Computed values

## tetradymite-type Sb2SeTe2, +0.8% biaxial strain in the (0001) plane
r²SCAN+D3(BJ) results
energy relative to the unstrained cell: 0.989 meV/atom
mean in-plane stress, positive in tension: 0.666 GPa

## KAgCl2 (space group P4/mmm)
GGA-PBEsol results
energy of formation: -1.1 eV/atom

## GaInTe2 (space group I222), +2% biaxial strain in the (010) plane
GGA-PBE results
volume: 32 Å³/atom

## MnPt (space group P4/mmm)
revPBE results
remark: doubtful: it includes the strain energy of another functional's geometry
energy of formation: -0.5 eV/atom

## NbMoTe4 (space group P-6m2), -1.5% uniaxial strain along [11-20]
rVV10 results
mean transverse strain: 0.560 %

## KCuNbN2 (space group P-4m2), +1.6% biaxial strain in the (100) plane
GGA-PBEsol results
density of states within about 0.2 eV of the Fermi level: 0.535 states/eV per atom
energy relative to the unstrained cell: 2.575 meV/atom
mean in-plane stress, positive in tension: 1.601 GPa

## Ni6FeMn (space group P4/mmm)
MEAM (force field) results
remark: without LO-TO splitting
top optical phonon: 306 cm-1

## Fe5Co4Ni (space group P4/mmm), +1% biaxial strain in the (001) plane, other dimensions held
GGA-PBEsol results
remark: doubtful
energy relative to the unstrained cell: 2.776 meV/atom